Calculated properties

We ran HSE06 on rhombohedral Mn2SnTiO6 [R3, no. 146] and found that its net magnetization is 0.00 μB/atom.
When tetragonal ZnGeSi2N4 [I-4, no. 82] is calculated with GGA-PBEsol, the DOS near E_F (about ±0.2 eV) is 0.084 states/eV per atom.